Sc(CH3NC(CH3)NCH2)(Me-amd) adsorbed on Sc/Si-terminated ScSi(010) (axes c < a < b), Me-amd: N,N'-dimethylacetamidinate by rev-vdW-DF2 -> shortest Sc–Si bond length between adsorbate and surface 2.61 angstrom, shortest Sc_ads–Sc_surf distance 3.25 angstrom, shortest C–Sc bond length between adsorbate and surface 2.34 angstrom, shortest N–Sc bond length between adsorbate and surface 2.15 angstrom, largest Sc-N bond length inside the adsorbate 2.28 angstrom, largest C-N bond length inside the adsorbate 1.47 angstrom